Calculated properties

Formula, Case, Functional, Remark, Thermochemical threshold at 0 K [eV]
gas-phase electron-impact dissociative ionization e + RhBr(CO)₂ → Rh(CO)₂⁺ + Br + 2e, -, ωB97M-V//ωB97X-D3(BJ), not checked against measurements; a ground state's spin is unsure, 10.75
gas-phase dissociative electron attachment e⁻ + GaCl2(NMe3) → GaCl(NMe3)⁻ + Cl, -, B2GP-PLYP-D3(BJ)//ωB97X-D3(BJ), not checked against measurements, 2.79
gas-phase dissociative ionization e⁻ + Ru(CO)2(CNMe) → Ru(CO)(CNMe) + CO⁺ + 2 e⁻, CNMe: methyl isocyanide, ωB97M-V//ωB97X-D3(BJ), not checked against measurements; a ground state's spin is unsure, 16.00
gas-phase dissociative attachment (e + GeH₃(NH₂) → NH₂ + GeH₃⁻), -, PBE0-D3(BJ)//ωB97X-D3(BJ), not checked against measurements, 1.86
polar dissociation of an isolated ZnF(OH) molecule to ZnF⁺ and OH⁻ by electron impact, -, ωB97M-V//ωB97X-D3(BJ), not checked against measurements, 11.79
the gas-phase dissociative ionization e⁻ + IrI(CO)2 → IrI(CO)⁺ + CO + 2 e⁻, -, PBE0-D3(BJ)//ωB97X-D3(BJ), not checked against measurements, 11.30
"dissociative (e,2e) reaction of gas-phase CBrI₃ leading to neutral CI₃ and the Br⁺ ion", -, r2SCAN-D4//ωB97X-D3(BJ), -, 13.79
the gas-phase dissociative ionization e⁻ + CClBrI → CBrI + Cl⁺ + 2 e⁻, -, r2SCAN-D4//ωB97X-D3(BJ), not checked against measurements, 16.19
the gas-phase dissociative electron attachment e⁻ + SiH3(OMe) → SiH2(OMe)⁻ + H, -, PBE0-D3(BJ)//ωB97X-D3(BJ), not checked against measurements, 2.50
gas-phase ion-pair formation e⁻ + TaMe → Ta⁺ + CH3⁻ + e⁻, -, ωB97M-V//ωB97X-D3(BJ), not checked against measurements; an atom's spin-orbit lowering may be too small, 10.13
gas-phase dissociative ionization e⁻ + BMe2(NHMe) → BMe(NHMe)⁺ + CH3 + 2 e⁻, -, CCSD(T)//ωB97X-D3(BJ), not checked against measurements, 10.29
the gas-phase dissociative electron attachment e⁻ + InH2(NEt2) → InH(NEt2)⁻ + H, -, CCSD(T)//ωB97X-D3(BJ), not checked against measurements, 1.34
gas-phase dissociative ionization e⁻ + ZrEtCl → ZrEt + Cl⁺ + 2 e⁻, -, r2SCAN-D4//ωB97X-D3(BJ), not checked against measurements; a ground state's spin is unsure, 18.50
gas-phase dissociative ionization e⁻ + TaCl4(NHMe) → TaCl3(NHMe)⁺ + Cl + 2 e⁻, -, ωB97M-V//ωB97X-D3(BJ), not checked against measurements, 10.40
"dissociative (e,2e) reaction of gas-phase CHBr₂ leading to neutral CHBr and the Br⁺ ion", -, PBE0-D3(BJ)//ωB97X-D3(BJ), not checked against measurements; a ground state's spin is unsure, 15.03
gas-phase electron-impact dissociative ionization e + AlI₂ → AlI⁺ + I + 2e, -, ωB97M-V//ωB97X-D3(BJ), not checked against measurements, 10.21
gas-phase dissociative ionization e⁻ + SiBr(OMe)2 → SiBr(OMe)⁺ + OCH3 + 2 e⁻, -, r2SCAN-D4//ωB97X-D3(BJ), not checked against measurements, 11.65
gas-phase dissociative electron attachment e⁻ + InMe(OSiMe3) → In(OSiMe3)⁻ + CH3, -, r2SCAN-D4//ωB97X-D3(BJ), not checked against measurements, 0.15
electron-impact ion-pair formation from gas-phase CHFClI giving CFClI⁺ and H⁻, -, B2GP-PLYP-D3(BJ)//ωB97X-D3(BJ), not checked against measurements, 11.31
the gas-phase dissociative ionization e⁻ + TaOCl → TaO⁺ + Cl + 2 e⁻, -, r2SCAN-D4//ωB97X-D3(BJ), not checked against measurements; a ground state's spin is unsure; lacks the spin-orbit correction, 12.54
"dissociative (e,2e) reaction of gas-phase Mo(O)HCl leading to neutral MoHCl and the O⁺ ion", -, r2SCAN-D4//ωB97X-D3(BJ), not checked against measurements, 20.41
electron-impact ion-pair formation from gas-phase WBr₃ giving WBr₂⁺ and Br⁻, -, B2GP-PLYP-D3(BJ)//ωB97X-D3(BJ), not checked against measurements, 8.44
the gas-phase ion-pair formation e⁻ + SnMe2Et → SnMeEt⁺ + CH3⁻ + e⁻, -, r2SCAN-D4//ωB97X-D3(BJ), not checked against measurements, 9.11
electron-impact ion-pair formation from gas-phase Ir(O)H giving IrH⁺ and O⁻, -, CCSD(T)//ωB97X-D3(BJ), not checked against measurements; some of this molecule's thresholds have a large triples correction, 12.05